Crystal & Space group & System & Theory & Result \\
\hline
Pb1 Se1 Sn1 Te1 (11-20) & R3m, No. 160 & 8.8 Å thick film & DFT (LDA) & CBM depth below vacuum 4.14 eV \\
ordered CdSe0.25Te0.75 (0 1 0) & Cm, No. 8 & 6.9 Å thick film & r2SCAN+D3(BJ) & CBM depth below vacuum 3.74 eV \\
Al1 As2 In2 Sb1 (11-20) & P3m1, No. 156 & 4.4 Å thick film & DFT (PBE) & E_surf 0.33 J/m² \\
CuPt-ordered Ga0.5In0.5As (11-20) & - & 8.3 Å thick film & optB88-vdW & ionization potential (IP) 5.09 eV \\